Formula  Symmetry  Case  Theory  Remark  Result  measured
CaBaSi<sub>2</sub>N<sub>4</sub>  Pbcm, #57  -  r2SCAN+rVV10  -  theoretical band gap 2.8 eV  -
GeAs  C2/m  (20-1) surface  r2SCAN  -  surface energy 0.0 J/m2  -
Bi3Rh3O11  Pn-3  -  r2SCAN  the magnetic order is undecided  net moment 0.0 μB/atom  -
Zn<sub>12</sub>Ir<sub>12</sub>B (10-2) surface  Cm, #8  slab: large  RPBE  -  adsorption energy of Cl by RPBE -1.59 eV; adsorption energy of OH by RPBE -1.64 eV; adsorption energy of Cl less that of OH by RPBE 0.06 eV  -
AlNdCaO<sub>4</sub>  Pnma, #62  -  r2SCAN  -  density 4.47 g/cm³; energy above competing phases 34 meV/atom  AlNdCaO4 (K2NiF4 type, I4/mmm): density 5.52 g/cm³
Ti<sub>2</sub>Bi<sub>2</sub>TlNaO<sub>8</sub>  P2<sub>1</sub>, #4  -  r2SCAN+rVV10  -  holes' least distance to the next band, among the states near their edge 0.00 eV; hole mass in the lightest direction 0.68 mₑ; hole mass in the heaviest direction 5.40 mₑ; distance from the holes' edge to the other spin's 0.00 eV; holes' distance to the next band at their edge 0.15 eV  -
InSbO3  R-3  -  vdW-DF3-opt2  -  energy of formation -1.5 eV/atom  -
Al<sub>2</sub>Ag<sub>2</sub>Te<sub>3</sub>S  C2, #5  aluminum-site beryllium (Be<sub>Al</sub>)  a hydrogen-like model (on r2SCAN+rVV10's band mass)  a hydrogen-like estimate  defect's deepest level, from the nearer band edge 0.07 eV; defect's acceptor level, above the valence-band top 0.07 eV  -
Cr<sub>5</sub>Co<sub>4</sub>O<sub>19</sub>  P-1, #2  -  r2SCAN+U+rVV10  -  energy of formation -1.4 eV/atom  -
AlMn<sub>8</sub>Si<sub>7</sub>N<sub>16</sub>  P-4, #81  -  r2SCAN  -  density 4.34 g/cm³; energy above competing phases 29 meV/atom; cohesive energy 5.36 eV/atom; states at Fermi level 0.27 per eV per atom  -
ReW<sub>3</sub>Zr<sub>2</sub> (12-32) surface  R-3m, #166  -  LDA  -  surface energy 3.4 J/m2  -
MoSi2-type PdZr<sub>2</sub>  I4/mmm, #139  hydrogen interstitial (H<sub>i</sub>)  r2SCAN  -  binding energy of one added H atom 0.74 eV; volume that one added H atom takes up 3.1 Å³; change of the cell's net moment with one H atom added 0.00 μB  -
La<sub>3</sub>SrSi<sub>4</sub>  Imm2, #44  -  r2SCAN+rVV10  -  mean energy of a set of vacancies 1.70 eV  -
MgPt3  Pm-3m  (111) surface  r2SCAN+rVV10  -  work function 4.9 eV  -
Ir3Sn7  Im-3m  (211) surface  r2SCAN  -  work function 4.3 eV  -
In<sub>2</sub>Se<sub>2</sub>S  R3m, #160  -  r2SCAN+rVV10  -  volume 26 Å³/atom  -
MoYO<sub>3</sub>  Pnma, #62  -  r2SCAN+U+rVV10  -  largest atomic moment 1.66 μB; magnetisation 0.00 T; lead of parallel spins over the best other order -64 meV per magnetic atom  -
T′-CuLa<sub>2</sub>O<sub>4</sub>  I4/mmm, #139  -  r2SCAN  -  shear modulus 65 GPa; Young's modulus 168 GPa  CuLa2O4 (Cmce): shear modulus 62.92 GPa (ceramic, corrected to zero porosity), Young's modulus 161.1 GPa (ceramic, corrected to zero porosity)
GaPd<sub>2</sub>Si (010) surface  P2<sub>1</sub>, #4  -  r2SCAN  -  surface energy 1.0 J/m2  -
TlHo<sub>3</sub>As<sub>4</sub>O<sub>16</sub>  P-4m2, #115  -  r2SCAN+rVV10  -  volume 13 Å³/atom  -
In<sub>2</sub>SrBa<sub>2</sub>Se<sub>6</sub> (001) surface  C2/m, #12  -  r2SCAN+rVV10  -  surface energy 0.5 J/m2  -
PdMgTeO<sub>6</sub>  P321, #150  -  a fit to the RPA's screening (on r2SCAN's bands)  -  inverse range of the screening 1.39 Å⁻¹  -
SnTiAg<sub>4</sub>S<sub>6</sub>  P3, #143  -  r2SCAN  -  bulk modulus 72 GPa  -
Ni<sub>3</sub>Y<sub>6</sub>CsSi<sub>3</sub>Cl<sub>6</sub>  P-62m, #189  -  r2SCAN+rVV10  the magnetic order is undecided  net moment 0.1 μB/atom  -
Al<sub>3</sub>InN<sub>4</sub>  Cm, #8  -  the study of doping limits (r2SCAN, against HSE06's band edges)  -  n-type doping limit below the conduction-band bottom -0.28 eV; p-type doping limit above the valence-band top 0.36 eV; higher doping limit 0.36 eV  -
MgBe12C5N2  I-4m2  -  r2SCAN+rVV10  -  volume 7 Å³/atom  -
ZnCuLiSiS<sub>4</sub>  Pc, #7  copper-site nickel (Ni<sub>Cu</sub>)  r2SCAN, against HSE06's band edges  -  defect's donor level, below the conduction-band bottom 2.57 eV; defect's acceptor level, above the valence-band top 2.57 eV; defect's deepest level, from the nearer band edge 1.10 eV; peak energy of the acceptor's emission 2.28 eV; defect's classical barrier to capture 4.54 eV  -
V<sub>5</sub>AuNa<sub>18</sub>Cl<sub>36</sub>  P2/m, #10  -  HSE06  -  energy of formation -1.8 eV/atom  -
HfZnN<sub>2</sub>  Pna2<sub>1</sub>, #33  -  r2SCAN  -  volume 13 Å³/atom  -
Co<sub>15</sub>Zn<sub>8</sub>LuS<sub>32</sub>  R-3m, #166  -  r2SCAN  -  energy of formation -0.7 eV/atom  -
Ta<sub>2</sub>RuO<sub>6</sub>  P4<sub>2</sub>/mnm, #136  -  r2SCAN  -  energy of formation -2.5 eV/atom  -
Al<sub>4</sub>Mn<sub>3</sub>  Immm, #71  -  r2SCAN  -  energy of formation -0.2 eV/atom  -